DFT results

With HSE06, we obtain for N on O's site next to N on O's site in monoclinic ZrO2 (P21/c) (charge +2, spin 1, on the O site with 3 Zr at a mean 2.09 Å and the O site with 3 Zr at a mean 2.09 Å, about C1 symmetry, nucleus: Zr with 6 O at 2.07 to 2.26 Å and 1 N at 2.28 Å, 2.28 Å from the atom with the most spin) (remark: the ground state is unsure; the isotropic part is numerically unsure by about 3 MHz; the isotropic part lacks core polarization) a ⁹¹Zr hyperfine interaction tensor eigenvalue closest to zero of -16.6 MHz, an intermediate-magnitude principal value of the ⁹¹Zr hyperfine tensor of -17.0 MHz and a largest-magnitude principal value of the ⁹¹Zr hyperfine tensor of -28.7 MHz.
Calculations on S incorporated on the O sublattice in HfZrO₄ (Pc) (polar orthorhombic phase, Hf and Zr in alternate (001) planes, charge -1, spin 1/2, on the O site with 1 Hf and 2 Zr at a mean 2.11 Å, about C1 symmetry, nucleus: Zr with 7 O at 2.01 to 2.34 Å, 3.83 Å from the atom with the most spin) with HSE06 (remark: hardly checked against measurements for such a metal; much of the isotropic part may be the PAW potential's error; the isotropic part is numerically unsure by about 3 MHz; the orbital term is left out, and may be large; the isotropic part lacks core polarization) yield a ⁹¹Zr hyperfine interaction tensor eigenvalue closest to zero of 3.61 MHz, an intermediate-magnitude principal value of the ⁹¹Zr hyperfine tensor of 4.97 MHz and a largest-magnitude principal value of the ⁹¹Zr hyperfine tensor of 6.57 MHz.